Simulation summary

compound  space group  case  method  remark  calculated band-gap energy [eV]  experimental value
B1 AlN  -  -2% uniaxial deformation along [110]  DFT (LDA)  -  4.74  unstrained AlN (wurtzite, P63mc): band gap = 6.2 eV (298 K)
Cr10WRe  P-1, triclinic  -  DFT-PBEsol  -  0.00  -
La4GeZrO10  Amm2, orthorhombic  -  DFT-PBEsol  -  3.02  -
P2Se3  P-3m1  on the lattice of As2Se3  PBEsol+D3(BJ)  doubtful: the gap is so narrow that the bands may be crossed or inverted  0.08  -
LiNCO  R3m, rhombohedral  -  GW (G0W0 from r²SCAN)  -  8.10  -
Co3Pt5  Pmm2  -  MS0  -  0.00  -
Ti3SbO2  P-3m1, trigonal  at 3 gigapascals  HISS  -  0.00  -
Ti6Ga2N  Fm-3m  -  DFT-HSE06  -  0.00  -